DFT results

[r2SCAN+rVV10] NiGa2Se4 [P-3m1]: density = 5.42 g/cm³, energy above competing phases = -12 meV/atom, cohesive energy = 3.72 eV/atom
[r2SCAN meta-GGA] Cu5YS4 [R3m, rhombohedral]: volume = 16.4 Å³ per atom
[rev-vdW-DF2] Al8O7Cl8 [Cmm2]: density = 2.84 g/cm³
[r2SCAN meta-GGA] AlCr2Ti2C3 MAX phase: net magnetic moment = 0.00 μB per atom
[r2SCAN+U] Bi10Cu3Nb [I4/m, tetragonal]: volume = 27.8 Å³ per atom
[r2SCAN meta-GGA] AlCaBO4 [Pnma, orthorhombic]: net magnetic moment = 0.00 μB per atom
[HSE06 hybrid DFT] MgAu2SnO4 [Pnnm]: calculated least direct gap = 1.40 eV, calculated band gap with spin-orbit coupling = 1.31 eV, density = 9.29 g/cm³, energy above competing phases = 30 meV/atom
[r2SCAN+U] Lu6FeV5O24 [I-4m2]: volume = 12.7 Å³ per atom
[the study of a defect (r2SCAN+rVV10, against HSE06's band edges)] RbBa2YTe4 [Cmmm], Te vacancy: defect's formation energy in mid-gap, under the growth that favours it = 0.12 eV
[r2SCAN meta-GGA] Pt7Si2Bi [I4/mmm, tetragonal]: bulk modulus = 199 GPa
[r2SCAN meta-GGA] RhMo2 [P2_1/m, monoclinic]: shear modulus = 99 GPa, Young's modulus = 266 GPa
[DFT-LDA] AlY16Si11 [P-4, tetragonal]: net magnetic moment = 0.00 μB per atom
[r2SCAN+rVV10] Ag2GeS3 [Cc, monoclinic]: formation energy = -0.29 eV per atom [experiment: Ag2GeS3 (Cmc21): formation enthalpy = -198 kJ/mol, or -0.342 eV/atom (298 K, EMF)]
[r2SCAN+rVV10] TiCu2RaS4 [Ama2, orthorhombic]: density = 4.94 g/cm³, energy above competing phases = -40 meV/atom, cohesive energy = 4.76 eV/atom
[r2SCAN meta-GGA] Fe6GeSb3 [R3m]: shear modulus = 51 GPa, Young's modulus = 133 GPa
[r2SCAN+rVV10] Bi7Se11 [P3m1]: density = 7.42 g/cm³, energy above competing phases = 39 meV/atom, cohesive energy = 3.03 eV/atom, states at Fermi level = 0.23 per eV per atom
[r2SCAN meta-GGA] Hf3C [R-3m, rhombohedral]: volume = 17.9 Å³ per atom
[r2SCAN+rVV10] stannite-type SnMgCu2S4(001) surface: ionization potential = 5.16 eV
[r2SCAN meta-GGA] Ni16Mg6P7 [Fm-3m, cubic]: shear modulus = 80 GPa, Young's modulus = 208 GPa
[r2SCAN+rVV10] HfCs2I4Br2 [Imm2, orthorhombic]: bulk modulus = 14 GPa
[r2SCAN meta-GGA] Zr2SiN4 [Fd-3m]: density = 5.36 g/cm³, energy above competing phases = 315 meV/atom, cohesive energy = 6.34 eV/atom, states at Fermi level = 0.16 per eV per atom
[r2SCAN meta-GGA] Mo3Mn2Ba3Cs2O20 [I-4, tetragonal]: volume = 18.1 Å³ per atom
[r2SCAN meta-GGA] BiGeSbO6 [P312, trigonal]: volume = 12.7 Å³ per atom
[r2SCAN+U] HfBa2O4 [I4/mmm, tetragonal]: density = 7.34 g/cm³, energy above competing phases = -10 meV/atom